DFT results

GGA-PBE gives BaRuPF (P4/nmm, no. 129) a cell volume per atom of 20 Å^3/atom.
PBE0 gives KSc(SO4)2 (P-3m1, no. 164) a cell volume per atom of 16 Å^3/atom.